DFT results

r²SCAN+rVV10 run on RbLiScBr5 (C2/c) finished: rubidium 4p occupation number per atom = 6.0, VBM-referenced center of mass of the occupied Rb 4p partial DOS = -8.88 eV, scandium 3d occupation number per atom = 1.5, bromine 4p occupation number per atom = 5.6, VBM-referenced center of mass of the occupied Br 4p partial DOS = -1.22 eV
r²SCAN run on Ni3VS4 (P-43m) finished: d(log moment)/d(log volume) = 0.95, hydrostatic bulk modulus = 52.3 GPa
r²SCAN run on hexagonal Ta4InSiC2 (No. 187) finished: nearest-neighbour bond length d(Ta–C) = 2.18 Å, nearest-neighbour bond length d(Ta–Si) = 2.64 Å, nearest-neighbour bond length d(Ta–In) = 3.01 Å
r²SCAN run on CaAu8In2 (C2/m) finished: In quadrupolar coupling constant C_Q (absolute value) = 90.9 MHz, highest NQR transition frequency for In = 14.3 MHz